First-principles data

## vacuum-separated ZrO₂ (010) slab containing 6 cation planes and constructed from the antipolar orthorhombic structure (space group Pbca), 10.1 × 5.3 × 5.1 Å cell setting, -1.5% equibiaxial strain, adsorbate-free
r²SCAN+rVV10 results
remark: not checked against measurements
mean cation–O bond length for 2-coordinate O at the surface: 1.99 Å
average Bader charge of 2-fold coordinated surface O: -1.24 e
mean cation–O bond length for 3-coordinate O at the surface: 2.15 Å
average Bader charge of 3-fold coordinated surface O: -1.34 e